BiC2GaSc4 (space group P-6m2), neutral scandium-site vacancy (V_Sc) (site 1 of 2), 32-site supercell by r²SCAN -> mean outward shift of the defect site's first shell of neighbours 0.217 Å, largest shift of a host atom 0.371 Å
CoSb2Sm (space group P4/nmm), neutral cobalt-site vacancy (V_Co), 32-site supercell by PBEsol -> mean outward shift of the defect site's first shell of neighbours -0.147 Å, largest shift of a host atom 0.175 Å
La2OS2 (space group Ibam), neutral oxygen-site vacancy (V_O), 30-site supercell by r²SCAN -> mean outward shift of the defect site's first shell of neighbours 0.113 Å, largest shift of a host atom 0.290 Å
In2Al3N5 (space group I-4m2), neutral N vacancy (site 3 of 3), 50-atom cell by r²SCAN -> mean outward shift of the defect site's first shell of neighbours 0.025 Å, largest shift of a host atom 0.259 Å
CaO4W (space group P2/c), neutral tungsten-site vacancy (V_W), 24-site supercell by HSE06 -> mean outward shift of the defect site's first shell of neighbours -0.308 Å, largest shift of a host atom 1.203 Å
Sc6PtSe5 (space group C2/m), neutral Se vacancy (site 3 of 3), 36-atom cell by r²SCAN -> mean outward shift of the defect site's first shell of neighbours -0.004 Å, largest shift of a host atom 0.036 Å
Al2Fe2Ir2MnTi (space group P-4m2), neutral iron on the aluminum site (Fe_Al) (site 2 of 2), 32-site supercell by r²SCAN (remark: doubtful) -> mean outward shift of the defect site's first shell of neighbours -0.031 Å, largest shift of a host atom 0.063 Å
CuMoTi (space group P4/nmm), neutral molybdenum on the copper site (Mo_Cu), 24-site supercell by r²SCAN -> mean outward shift of the defect site's first shell of neighbours 0.032 Å, largest shift of a host atom 0.126 Å
LaP2Pt2Sr (space group P-3m1), neutral lanthanum-site vacancy (V_La), 24-site supercell by r²SCAN -> mean outward shift of the defect site's first shell of neighbours -0.007 Å, largest shift of a host atom 0.015 Å
AsCoNb (space group Pnma), neutral cobalt-site vacancy (V_Co), 24-site supercell by r²SCAN -> mean outward shift of the defect site's first shell of neighbours -0.092 Å, largest shift of a host atom 0.124 Å
Ba6NNa16 (space group Im-3m), neutral barium on the sodium site (Ba_Na) (8-fold site), 46-site supercell by r²SCAN -> mean outward shift of the defect site's first shell of neighbours 0.180 Å, largest shift of a host atom 0.205 Å
Fe2Ni3PdPt2 (space group P4mm), neutral nickel on the platinum site (Ni_Pt), 32-site supercell by r²SCAN -> mean outward shift of the defect site's first shell of neighbours -0.042 Å, largest shift of a host atom 0.061 Å
Ni13V2 (space group P-1), neutral vanadium-site vacancy (v_V), 30-site supercell by PBEsol -> mean outward shift of the defect site's first shell of neighbours -0.022 Å, largest shift of a host atom 0.042 Å
Cu2MgZn4 (space group I4/mmm), neutral zinc-site vacancy (V_Zn), 28-site supercell by r²SCAN -> mean outward shift of the defect site's first shell of neighbours -0.146 Å, largest shift of a host atom 1.674 Å
Pd7ZnAs2Te2 (space group I4/mmm), neutral Te-on-As antisite, 24-atom cell by r²SCAN -> mean outward shift of the defect site's first shell of neighbours 0.108 Å, largest shift of a host atom 0.291 Å
NbMo3S2Se6 (space group P3m1), neutral S vacancy (site 1 of 2), 36-atom cell by r²SCAN+rVV10 -> mean outward shift of the defect site's first shell of neighbours 0.058 Å, largest shift of a host atom 0.151 Å